PdVO4 [I41md] by r²SCAN => mean Bader charge on palladium atoms 1.55 e, mean Bader charge on vanadium atoms 2.25 e, mean Bader charge on oxygen atoms -0.95 e
C2H6BaN4O5 [P21/c] by r2SCAN+rVV10 => mean Bader charge on barium atoms 1.70 e, mean Bader charge on carbon atoms 1.38 e, mean Bader charge on oxygen atoms -1.27 e, mean Bader charge on nitrogen atoms -0.46 e, mean Bader charge on hydrogen atoms 0.63 e